First-principles data

Crystal; Space group; Functional; Elastic Debye temperature [K]
Ge8NiTiW2; No. 6; PET-OMat-S (machine-learned potential); 357.1